DFT results

Compound  Symmetry  System  Theory  Result  experiment
CaPH  P2<sub>1</sub>/m  -  r²SCAN  E above hull 0.0 meV per atom; cohesive energy (E<sub>coh</sub>) 3.47 eV atom⁻¹; ρ<sub>calc</sub> 2.25 g cm⁻³  -
SnIrZr<sub>6</sub>  Pm-3  193Ir Mössbauer effect  r²SCAN  chemical isomer shift of Ir relative to iridium metal 1.10 mm/s; quadrupole splitting ΔE<sub>Q</sub> of Ir 0.00 mm/s  -
GaCd<sub>2</sub>AgTe<sub>4</sub>  I-42m  -  r2SCAN+rVV10  unsigned quadrupole coupling constant (QCC) of Ga 0.680 MHz; maximum gallium nuclear quadrupole resonance (NQR) frequency 0.340 MHz; electric field gradient V<sub>zz</sub> at Te 22.0 ×10²¹ V/m²; asymmetry parameter of the electric field gradient at Te 0.50  -
SrBi7Ti6O24  P1  -  r²SCAN  mean Bader charge on strontium atoms 1.64 e; mean Bader charge on bismuth atoms 2.01 e; mean Bader charge on titanium atoms 2.31 e; mean Bader charge on oxygen atoms -1.23 e  -
Fe<sub>3</sub>TiSn<sub>2</sub>P<sub>6</sub>O<sub>24</sub>  R3  -  HSE06  calculated direct gap E<sub>g</sub>^dir 1.31 eV; calculated energy gap including spin-orbit interaction 1.31 eV  -
Ce1 In2 Ru1  Cmcm, #63  -  r²SCAN  mean atomic volume 22.5 A^3/atom  -
Rb2KHoF6  Fm-3m  -  r²SCAN  mean Bader charge on rubidium atoms 0.92 e; mean Bader charge on potassium atoms 0.88 e; mean Bader charge on holmium atoms 2.32 e; mean Bader charge on fluorine atoms -0.84 e  -
La3Cu2In3  P-62m  -  r²SCAN  plasma frequency 3.16 eV; Fermi velocity v<sub>F</sub> (rms) 4.27 ×10⁵ m/s; λ × ρ<sub>0</sub> 21.6 ×10⁻¹⁶ Ω m²; minimum unscreened plasma frequency 2.43 eV; max. plasma freq. 4.27 eV; ρ × λ (best axis) 11.8 ×10⁻¹⁶ Ω m²  -
RhKCsF<sub>6</sub>  P312  -  r2SCAN shifted to the HSE06 gap  refractive index perpendicular to the c axis at 589 nm 1.51; refractive index at 589 nm for light polarized along c 1.49  -
NiPS  P213  -  r²SCAN  electric field gradient V<sub>zz</sub> at Ni -1.73 ×10²¹ V/m²; asymmetry parameter of the electric field gradient at Ni 0.00; unsigned quadrupole coupling constant (QCC) of Ni 6.76 MHz; maximum nickel nuclear quadrupole resonance (NQR) frequency 3.38 MHz; electric field gradient V<sub>zz</sub> at P 6.80 ×10²¹ V/m²; asymmetry parameter of the electric field gradient at P 0.00  -
BaPd3Au2  P6/mmm  -  r²SCAN  DOS at the Fermi level 0.51 per eV per atom  -
Pd<sub>2</sub>FeSe<sub>2</sub>  Ibam  -  r²SCAN  3d-projected local density of states at the Fermi level per eV per iron atom 0.55; 4d-projected local density of states at the Fermi level per eV per palladium atom 0.43; 4p-projected local density of states at the Fermi level per eV per selenium atom 0.40  -
Ba2SiSe4  P21/c  -  r2SCAN+rVV10  energy separation ΔE to the next valence band 0.00 eV  -
corderoite (Hg<sub>3</sub>S<sub>2</sub>Cl<sub>2</sub>)  -  -  HSE06  calculated energy band gap 3.15 eV  band gap = 2.56 eV (indirect)
SnInSr<sub>4</sub>N<sub>2</sub>  Amm2  -  r2SCAN+rVV10  avg. Bader vol. (Sr) 20.1 Å3; avg. Bader vol. (In) 38.1 Å3; avg. Bader vol. (Sn) 42.2 Å3; avg. Bader vol. (N) 20.8 Å3  -
In<sub>3</sub>Ag<sub>2</sub>Sc<sub>3</sub>  P-62m  -  r²SCAN  ε<sub>1</sub> at 633 nm -3.8; imaginary relative permittivity (2nk) at 633 nm 18  -
AuPd<sub>8</sub>Ti<sub>2</sub>  C2/m  -  r²SCAN  avg. Bader vol. (Ti) 9.4 Å3; avg. Bader vol. (Pd) 16.4 Å3; avg. Bader vol. (Au) 18.1 Å3  -
GaCu<sub>2</sub>Zr<sub>2</sub>  Immm  -  r²SCAN  Zr atomic magnetic moment μ(Zr) 0.29 μ_B; Cu atomic magnetic moment μ(Cu) 0.05 μ_B  -
Sn<sub>4</sub>IrRh<sub>3</sub>Ca<sub>2</sub>  P-4m2  -  r²SCAN  width of the hyperbolic region 0.00 eV; mean interband ε″ (800–2500 nm) 41  -
Cr4OF11  P-1  -  r2SCAN+U  O atomic magnetic moment μ(O) -0.38 μ_B  -
Ti<sub>2</sub>KBr<sub>8</sub>  P-1  -  r2SCAN+U+rVV10 shifted to the HSE06 gap  calculated offset of the absorption onset above the band gap 0.20 eV; direct-transition absorption onset at α = 10 × 10⁴ cm⁻¹ 3.87 eV; direct contribution to the absorption coefficient at 589 nm 0.99 per μm; maximum theoretical PV efficiency for a 0.5-micrometer-thick absorber (direct absorption only) 11.3 %  -
Y8NiSe4S3  R-3m  -  r²SCAN  interband imaginary permittivity ε″ at 3 eV 4.3; interband imaginary permittivity ε″ at 5 eV 6.9  -
ScMgCu4Zn2  P4/mmm  -  r²SCAN  mean Bader charge on scandium atoms 1.54 e; mean Bader charge on magnesium atoms 1.59 e; mean Bader charge on copper atoms -0.69 e; mean Bader charge on zinc atoms -0.18 e  -
PdNi<sub>8</sub>Ca<sub>3</sub>  R-3m  -  r²SCAN  smallest nickel–nickel separation d<sub>min</sub> 2.38 Å; nearest-neighbour bond length d(Ni–Pd) 2.64 Å; nearest-neighbour bond length d(Ca–Ni) 2.86 Å  -
Rh<sub>2</sub>TiHfSb<sub>2</sub>  Pm  -  HSE06  calculated direct gap E<sub>g</sub>^dir 1.47 eV; calculated energy gap including spin-orbit interaction 1.41 eV; calculated direct band gap with SOC 1.44 eV  -
IrAg<sub>2</sub>CaF<sub>8</sub>  P2/m  -  r²SCAN  ρλ product along the least favorable axis 106 ×10⁻¹⁶ Ω m²; spin polarization of the current -100 %  -
C<sub>8</sub>H<sub>14</sub>N<sub>2</sub>O<sub>9</sub>Sr  C2/c  -  r2SCAN+rVV10  DOS effective mass m<sub>d</sub>* of the conduction band 14 m_e; conduction-band effective DOS at 300 K 1.3e+21 cm⁻³; energy offset of the second conduction band from the first 0.00 eV; hole mass 3.6 m_e; hole density-of-states effective mass 3.3 m_e; valence band effective density of states N<sub>v</sub> at 300 K 1.5e+20 cm⁻³  -
Cs2ThS3  C2/m  -  r2SCAN+rVV10 shifted to the HSE06 gap  direct-transition absorption onset at α = 1 × 10⁴ cm⁻¹ 3.91 eV; calculated offset of the absorption onset above the band gap 0.28 eV; direct-transition absorption onset at α = 10 × 10⁴ cm⁻¹ 4.11 eV; direct contribution to the absorption coefficient at 589 nm 0.00 per μm; maximum theoretical PV efficiency for a 0.5-micrometer-thick absorber (direct absorption only) 0.1 %  -
SrEu2PdO5  P4/mbm  -  r²SCAN  total magnetic moment per atom 1.33 μ_B/atom  -
terbium chromite  Pnma  -  r2SCAN+U  non-4f contribution to the total magnetic moment 0.00 μB per formula unit  -
InYbCsSe<sub>3</sub>  Cmcm  -  r2SCAN+rVV10  spin polarization of the current 14 %  -
SrPd6Al12  R-3m  -  r²SCAN  ρλ product along the least favorable axis 57.5 ×10⁻¹⁶ Ω m²  -